First-principles data

NbReMo2Se8 (niobium rhenium molybdenum selenide) [Pmm2, orthorhombic], biaxially strained by +1.5% in the (010) plane
functional: TM
DOS near EF (about ±0.4 eV): 0.422 states/eV per atom

Mn3Ge4S3Se4 [R3m, rhombohedral]
functional: DFT (PBEsol)
remark: not the ground state
DOS near EF (about ±0.4 eV): 0.288 states/eV per atom
near-EF spin polarization: 0.76 %
highest spin moment of any atom: 4.225 μ_B

AlInSe2 (aluminum indium selenide) [P4/mmm, tetragonal]
functional: AM05
DOS near EF (about ±0.4 eV): 0.455 states/eV per atom
largest normal-mode wavenumber at the simulation cell's Brillouin-zone center: 169.6 cm⁻¹
energy of mixing ΔE_mix (reference states: InSe and AlSe, both in space group Fm-3m): 53.90 meV per atom

intermetallic YHf2Ir2 [Fmmm, orthorhombic]
functional: hybrid DFT (HSE06)
DOS near EF (about ±0.4 eV): 0.629 states/eV per atom
largest normal-mode wavenumber at the simulation cell's Brillouin-zone center: 203.0 cm⁻¹

AgAuCaSiGe [C2221, orthorhombic]
functional: DFT (LDA)
DOS near EF (about ±0.4 eV): 0.294 states/eV per atom

MgIn3Ga2O8 [Imm2]
functional: DFT (PBEsol)
DOS near EF (about ±0.4 eV): 0.091 states/eV per atom
Hill shear modulus: 53.96 GPa
polycrystalline Young's modulus (Hill): 144.3 GPa
largest normal-mode wavenumber at the simulation cell's Brillouin-zone center: 574.5 cm⁻¹
energy of mixing ΔE_mix (reference states: MgGa5O8 and MgIn5O8, both in space group F-43m): 15.19 meV per atom
Hill-averaged Poisson ratio: 0.337

intermetallic SrNi2Zn2 [Fmmm, orthorhombic]
functional: AM05
DOS near EF (about ±0.4 eV): 0.510 states/eV per atom

In2Ga3P3Te3 [Pmm2]
functional: MS0
DOS near EF (about ±0.4 eV): 0.049 states/eV per atom